reaction Ni(cyclo[CCHCHCHCH])(Cp)* → Ni(Cp)* + cyclo[CCHCHCHCH]* on Al-terminated Ni2Al3(10-11)
functional: harmonic transition-state theory on RPBE//rev-vdW-DF2
remark: the barrier may be too low, as DFT didn't follow the whole path
log10 of the forward rate constant in s⁻¹ (200 °C): 10.6
log10 of the forward rate constant in s⁻¹ (300 °C): 11.2
log10 of the forward rate constant in s⁻¹ (400 °C): 11.6
log10 of the backward rate constant in s⁻¹ (300 °C, per site at unit coverages): 2.7

single adsorbed Al atom on Al(111) surface-alloyed with Zr to 25% of the top layer
functional: RPBE
remark: the same calculation in r2SCAN+rVV10 missed its lab check on metal adatoms; the added element's arrangement is assumed
adsorption energy from the free atom (negative if bound): -2.340 eV